Computed values

Task: estimate the optB88-vdW result for monoclinic Mo2W2S3Se5 [Cm] (remark: doubtful).
Answer: m_e* 0.61 m₀

Task: estimate the DFT (PBE) result for monoclinic indium gallium aluminum oxide InGa2AlO6 [Cm].
Answer: m_e* 0.25 m₀

Q: What does r2SCAN+rVV10+SOC give for orthorhombic gallium aluminum nitride Ga2AlN3 [Imm2] (-1% uniaxial deformation along [010])?
A: The m_e* is 0.23 m₀.

Q: What does DFT-LDA give for InGaAlAs3 [Imm2]?
A: The m_e* is 0.04 m₀.